Computed values

PBE gives monoclinic AgInSn (Cm, No. 8) a shortest distance from Ag to its first shell of neighbours of 3.087 Å and a longest distance from Ag to its first shell of neighbours of 3.128 Å.

PBEsol predicts that monoclinic AgPd6AuSn4 (C2/m, No. 12) has a shortest distance from Ag to its first shell of neighbours of 2.821 Å and a longest distance from Ag to its first shell of neighbours of 3.082 Å.

r2SCAN predicts that monoclinic Ag3Cu3AlSn (Pm, No. 6) has a shortest distance from Ag to its first shell of neighbours of 2.729 Å and a longest distance from Ag to its first shell of neighbours of 3.141 Å.

r2SCAN predicts that monoclinic KAg3Se2 (C2/m, No. 12) has a shortest distance from Ag to its first shell of neighbours of 2.605 Å and a longest distance from Ag to its first shell of neighbours of 3.198 Å.

PBEsol predicts that AgCrO2 (C2/m) has a shortest distance from Ag to its first shell of neighbours of 2.096 Å and a longest distance from Ag to its first shell of neighbours of 2.096 Å.

PBEsol gives tetragonal Rb2PdAgF6 (I4/mmm, No. 139) (remark: doubtful) a shortest distance from Ag to its first shell of neighbours of 2.196 Å and a longest distance from Ag to its first shell of neighbours of 2.301 Å.

PBEsol predicts that monoclinic Ni3Ag3Sn2 (Pm, No. 6) has a shortest distance from Ag to its first shell of neighbours of 2.568 Å and a longest distance from Ag to its first shell of neighbours of 3.230 Å.